Simulation summary

When Ir7Ni2 (P-31m) (lattice parameters set to Co7Ni2 values) is calculated with HISS, the density of states N(E) averaged over approximately E_F ± 0.2 eV is 0.613 states/eV per atom. When ordered CuGa0.5In0.5O2 (P-3m1) is calculated with DFT-PBEsol, the minimum optical phonon frequency ω_min at the Γ point (imaginary modes negative) is 41.26 1/cm. When KAu2P (I-42d) (+0.75% biaxial strain parallel to (001)) is calculated with MGGAC, the electron band mass is 0.21 m_e. When CdScRhPt (F-43m) is calculated with DFT (LDA), the density of states N(E) averaged over approximately E_F ± 0.2 eV is 0.549 states/eV per atom and the mean Fermi speed is 3.852 10⁵ m/s.